First-principles data

r2SCAN meta-GGA run on hexagonal Nb3NiS6 (P6_322) finished: Ni 3d orbital occupancy per atom = 8.5, normalized first moment of the occupied Ni 3d projected density of states about E_F = -2.84 eV, Nb 4d orbital occupancy per atom = 4.1, S 3p orbital occupancy per atom = 4.5, normalized first moment of the occupied S 3p projected density of states about E_F = -3.86 eV
r2SCAN meta-GGA run on Sc3HfSi8 (Pmm2) finished: electronic DOS at the Fermi energy = 0.29 per eV per atom
r2SCAN meta-GGA run on tetragonal Ti3Bi2Sm2O12 (I4/mmm) finished: m_h (∥ ab) = 1.6 m_0
r²SCAN+rVV10 run on monoclinic KRbSiSeS2 (C2/m) finished: energy above the convex hull = 0.0 meV atom⁻¹, cohesive energy = 3.83 eV per atom, mass per unit volume = 2.84 g/cm³
r2SCAN meta-GGA run on tetragonal Pt7ScBa2As3 (I-4m2) finished: volume per atom = 19.8 Å³/atom
r2SCAN meta-GGA run on RbUOsO6 (Imma) finished: Rb 4p orbital occupancy per atom = 6.0, occupied Rb 4p band centre relative to the VBM = -10.80 eV, U 6d orbital occupancy per atom = 1.7, occupied U 6d band centre relative to the VBM = -4.67 eV, U 5f orbital occupancy per atom = 2.5, occupied U 5f band centre relative to the VBM = -3.18 eV
r2SCAN meta-GGA run on hexagonal Zn3Mg3Ca (P6_3/m) finished: formation energy = -0.12 eV per atom
r2SCAN meta-GGA run on orthorhombic HgAg2SF2 (Cmcm) finished: volume per atom = 19.0 Å³/atom
r2SCAN meta-GGA run on SrGe2P2 (P42mc) finished: minimum Ge–P interatomic distance = 2.31 angstrom, minimum Sr–P interatomic distance = 3.22 angstrom
r²SCAN+U run on trigonal AmNiLiF6 (P-31c) finished: electron mass m* in the basal (ab) plane = 46 m_0, electron effective mass along [001] = 48 m_0
r2SCAN meta-GGA run on tetragonal BeZnS2 (I-42d) finished: Zn 3d orbital occupancy per atom = 10, occupied Zn 3d band centre relative to the VBM = -6.05 eV, S 3p orbital occupancy per atom = 4.9, occupied S 3p band centre relative to the VBM = -2.63 eV
r2SCAN meta-GGA run on hexagonal Ni26Ce9P12 (P-6m2) finished: resistivity–mean free path product along the worst axis = 128 ×10⁻¹⁶ Ω m², transport spin polarisation = -1 %